Simulation summary

| compound | space group | case | functional | remark | result |
|---|---|---|---|---|---|
| hydroxylated α-Al2O3(1-102) (4.1 nm⁻² terminal OH, 4.1 nm⁻² bridging OH) | - | etch step *Al + *OH + HF(g) + NH3(g) → *Al-F + H2O(g) + NH3(g) (HF turning OH into H2O, with NH3 as the proton's relay), 1.22 nm² surface cell | HSE06-D3(BJ)//r²SCAN+rVV10 | not checked against measurements; a better way to the gas may need less | combined desorption energy of the two volatile products 2.64 eV |
| β-silicon nitride | P63/m | pair made of C replacing N and Ge replacing Si (C_N–Ge_Si), global-minimum configuration found for each charge state | DD-r²SCAN | its two charges lie on unlike sites or axes; not checked against measurements | acceptor level (0/-) above Ev 2.68 eV; pressure derivative of the (0/-1) level position above the valence-band maximum -2 meV/GPa; pressure coefficient of the (0/-1) transition level relative to the conduction band, as depth below the CBM 16 meV/GPa |